Simulation summary

formula, space group, system, lab value, functional, result
hcp Pb, "P63/mmc, hexagonal", "(10-10) surface plane, 17.9 Å film", "Pb (fcc, Fm-3m): mean surface energy = 0.56 J/m²", MEAM (force field), surface energy per unit area 0.4 J/m²
B3 OZn, -, -, band gap = 3.27 eV (zinc blende), LDA+U, computed band gap E_g 1.0 eV